Computed values

NaBaAgGeSe4 (I-4)
functional: TM
remark: doubtful: it includes the strain energy of another functional's geometry
E_f: -0.94 eV per atom